Calculations on the magnesium–lithium complex (Mg_Si–Li_i) in alpha-quartz SiO2 (P3221) (charge -1, atom: Mg with 4 O at 1.86 to 1.95 Å, part of the defect) with r2SCAN ΔSCF (remark: such values missed their lab check, which had only other elements; the frozen core may make Mg's shifts 10 to 20% too large) yield a Mg 2p BE shift referenced to the magnesium-on-silicon defect with charge -2 of 1.37 eV, an initial-state Mg 2p binding-energy shift with respect to the Mg_Si defect with charge -2 of 1.35 eV and a final-state component of the Mg 2p CLS (vs. Mg_Si with q = -2) of 0.02 eV. With PBEsol ΔSCF on r2SCAN geometries, we obtain for Mg on In's site next to P on In's site in zinc-blende InP (F-43m) (charge -1, atom: Mg with 4 P at 2.49 to 2.59 Å, part of the defect) (remark: such values missed their lab check, which had only other elements; one k-point can split like atoms by about 0.3 eV; the frozen core may make Mg's shifts 10 to 20% too large) a Mg 2p BE shift referenced to the magnesium-on-indium defect with charge -1 of 0.25 eV.